orthorhombic Sn4Se2STe (space group Cmmm, no. 65)
functional: SevenNet-l3i5 (machine-learned potential)
average volume per atom: 28.1 A^3/atom

monoclinic Ge2SSe3 (space group Pm, no. 6)
functional: rVV10
average volume per atom: 22.9 A^3/atom

cubic manganese hexafluorozirconate (space group Fm-3m, no. 225), (001) plane strained biaxially by +1%
functional: PBE0
average volume per atom: 17.9 A^3/atom

hexagonal Hf5TiS6 (space group P-62m, no. 189), (0001) plane strained biaxially by +2%
functional: PET-OMAD-S (machine-learned potential)
strain-induced change in total energy: 10.81 meV/atom
average in-plane stress (σ_xx + σ_yy)/2 (tensile > 0): 5.088 GPa

Cs2SrGe2Se2S2 (space group C2/m), on the lattice of Cs2SrSn2Se2S2
functional: mTASK
calculated E_g^dir: 1.968 eV

Ba3Sr3P3ICl2 (space group Cm)
functional: HSE06 hybrid DFT
lattice parameter along the a axis: 7.924 Å
unit-cell parameter b: 13.72 Å
c lattice constant: 8.096 Å
ρ: 3.852 g/cm³
mean nearest-neighbour (NN) spacing: 3.114 Å
β angle of the conventional unit cell: 109.0 deg

rhombohedral Ca4TeSe3 (space group R-3m, no. 166)
functional: optB88-vdW
remark: without LO-TO splitting
ω_max(Γ): 255 cm⁻¹

tetragonal MnAuNi (space group I4mm, no. 107)
functional: PBEsol+DMFT
remark: not the ground state
largest lasting magnetic moment of any d shell in the paramagnetic regime: 3.729 Bohr magnetons
largest instantaneous d-shell moment m_inst: 3.847 Bohr magnetons

cubic MgY2Ag (space group Fm-3m, no. 225)
functional: N12
calculated band gap E_g: 0.00 eV

tetragonal Mg3Ga (space group I4/mmm, no. 139)
functional: r2SCAN meta-GGA
average volume per atom: 20.3 A^3/atom

KNaAu2Te2 (space group Amm2)
functional: r2SCAN+D3(BJ)
⟨ε_∞⟩: 5.813
mean long-wavelength refractive index: 2.411

monoclinic Cs2MoO2S2 (space group C2/c, no. 15), -3.6% biaxial strain parallel to (001), zero out-of-plane strain
functional: mTASK
calculated band gap E_g: 3.12 eV

Ge2SSe (space group I41/amd), at 2 GPa
functional: r2SCAN meta-GGA
average volume per atom: 20.3 A^3/atom

rhombohedral AuBiS2 (space group R-3m, no. 166)
functional: r2SCAN meta-GGA
remark: without LO-TO splitting
ω_max(Γ): 391 cm⁻¹

Sc4TiO8 (space group C2/m)
functional: HSE06 hybrid DFT
calculated E_g^dir: 4.559 eV

Hg4Zn3Se2Te5 (space group R3m), +2.4% biaxial strain in the (11-20) plane
functional: r2SCAN meta-GGA
strain-induced change in total energy: 8.351 meV/atom
average in-plane stress (σ_xx + σ_yy)/2 (tensile > 0): 1.802 GPa

Ca4Al3GaO10 (space group C2/m)
functional: DFT (PBEsol)
average electron effective mass: 0.39 m0

cubic ZrIrLiAl (space group F-43m, no. 216), at the lattice parameters of ZrIrCuAl
functional: HSE12s
density of states N(E) averaged over approximately E_F ± 0.2 eV: 0.862 states/eV per atom
mean Fermi velocity ⟨v_F⟩: 2.772 10⁵ m/s

cubic CrSnO4 (space group P2_13, no. 198)
functional: DFT (PBEsol)
average electron effective mass: 4.68 m0

cubic In4Ni4Bi3Sb (space group P-43m, no. 215)
functional: PBEsol+DMFT
calculated band gap E_g: 0.00 eV

AgAlSnS4 (space group I-4), +0.8% biaxial strain in the (001) plane
functional: GLLB-SC
calculated band gap E_g: 3.10 eV

InGa2Al2Sb5 (space group R3m)
functional: PET-OMat-S (machine-learned potential)
G_H: 24.65 GPa
isotropic Young's modulus in the Voigt–Reuss–Hill (VRH) scheme: 61.99 GPa
c11: 78.44 GPa
c12: 25.94 GPa
c13: 21.40 GPa
c33: 88.51 GPa

rhombohedral La2SnSe (space group R-3m, no. 166)
functional: DFT (PBEsol)
formation enthalpy: -1.36 eV atom⁻¹

W8NbMo (space group P-1)
functional: HSE06 hybrid DFT
density of states N(E) averaged over approximately E_F ± 0.4 eV: 0.330 states/eV per atom
highest zone-center phonon frequency of the computed cell: 283.2 cm⁻¹

trigonal Cu3Y3SeS5 (space group P31m, no. 157)
functional: optB88-vdW
remark: doubtful: it includes the strain energy of another functional's geometry
formation enthalpy: -1.30 eV atom⁻¹

tetragonal Mg4Mn4Sn3Ge (space group I4mm, no. 107)
functional: PET-OMat-S (machine-learned potential)
G_H: 26.24 GPa
isotropic Young's modulus in the Voigt–Reuss–Hill (VRH) scheme: 66.24 GPa
c11: 93.62 GPa
c12: 9.77 GPa
c13: 27.42 GPa
c33: 106.1 GPa

tetragonal Y2Ta2GeSi (space group P4mm, no. 99)
functional: SCAN
calculated band gap E_g: 0.00 eV

tetragonal MgCdTe2 (space group P-4m2, no. 115), at 1 GPa
functional: M05
calculated band gap E_g: 3.48 eV

tetragonal CsNaCdSe2 (space group I-4m2, no. 119)
functional: PET-OMat-S (machine-learned potential)
c44: 5.31 GPa
isotropic Poisson ratio (VRH): 0.280
longitudinal wave velocity of the polycrystalline aggregate: 2.625 km/s
transverse wave speed c_T in a polycrystalline solid: 1.452 km/s
Θ_D (elastic): 151.4 K

trigonal Ga3P2As (space group P3m1, no. 156), +3% biaxial strain parallel to (0001), zero out-of-plane strain
functional: MACE-MPA-0+D3(BJ) (machine-learned potential)
strain-induced change in total energy: 22.29 meV/atom
average in-plane stress (σ_xx + σ_yy)/2 (tensile > 0): 5.282 GPa

CaSnO3 (space group Cmcm)
functional: DFT (PBEsol)
formation enthalpy: -2.35 eV atom⁻¹

orthorhombic Ca2Pt5AuAl4 (space group Cmmm, no. 65)
functional: DFT (PBEsol)
K_0: 139 GPa